Zn2HgSeTe2 (I-4m2), Li substituting for Hg, 1 in 5 | AM05 (remark: doubtful: it includes the strain energy of another functional's geometry) | substitution energy: -0.80 eV
ordered Sn$_{0.5}$Ge$_{0.5}$S$_{0.5}$Se$_{0.5}$ (No. 26) | DFT-PBEsol | minimum optical phonon frequency ω$_{min}$ at the Γ point (imaginary modes negative): 35.89 cm⁻¹
Li$_{6}$CdCl$_{8}$ (No. 225) | DFT-PBE | Poisson's ratio (Hill): 0.263 | longitudinal wave velocity of the polycrystalline aggregate: 4.389 km s⁻¹ | polycrystalline transverse sound velocity: 2.489 km s⁻¹ | Debye temperature from elastic constants: 308.6 K
zinc tin trioxide (No. 155), bismuth on the tin site, substitution level 1/8 | DFT (LDA) (remark: doubtful: it includes the strain energy of another functional's geometry) | substitution energy: 2.64 eV
InGa$_{2}$As$_{3}$ (No. 6), neutral antisite gallium on the arsenic sublattice (site 3 of 6), 24-atom supercell, elemental reference states | DFT-PBEsol (remark: doubtful) | defect formation energy: 1.41 eV
K4ZnCd3O6 (P1) | DFT-PBEsol | hole eff. mass (directional harmonic avg.): 0.619 m0 | mixing energy relative to K$_{2}$Cd$_{2}$O$_{3}$ and K$_{2}$Zn$_{2}$O$_{3}$ in the P21/c structure: 1.693 meV per atom
monoclinic hafnium dioxide, tantalum on the hafnium site, 25% Ta-doped | HSEsol | calculated largest spacing between adjacent energy levels near the Fermi level: 3.683 eV | calculated gap between the highest occupied and lowest unoccupied levels: 1.077 eV | total magnetization of the cell: 1 μ_B | maximum local spin moment: 0.669 μ_B; vs observed: undoped HfO2 (monoclinic, P21/c): band gap 5.7 eV
dipotassium sulfide (No. 225), (111) face, film 8.6 angstroms in thickness | DFT (LDA) | surface energy per unit area: 0.29 J m⁻²
HfSiC$_{2}$ (No. 160), (11$\bar{2}$0) face, film 9.9 angstroms in thickness | PET-MAD-S 1.6 (machine-learned potential) | surface energy per unit area: 1.53 J m⁻²
D023-ZrGa$_{3}$ (No. 139), (100) face, film 10.0 angstroms in thickness | WC | E$_{vac}$ − E$_{F}$: 3.90 eV
LaY (No. 160), neutral lanthanum vacancy (site 1 of 3), 24-atom host supercell, Y-rich regime | DFT-r2SCAN | defect formation energy: 1.84 eV
I-copper tungsten sulfide, freestanding sheet, 1L | r2SCAN+D3(BJ) | cleaving energy: 0.35 J m⁻²